Crystal & Space group & System & Functional & Result \\
\hline
antimony(V) oxide & P2_1/c & -0.8% (100) biaxial strain & r²SCAN & longest O–X distance (X = first-shell neighbor) 2.149 Å; ε_⊥ (normal to the (100) plane) 0.674 % \\
Mg7ZnO8 & P2/m & +3% biaxial strain in the (010) plane & GGA-PBE & longest O–X distance (X = first-shell neighbor) 2.225 Å; ε_⊥ (normal to the (010) plane) -1.204 % \\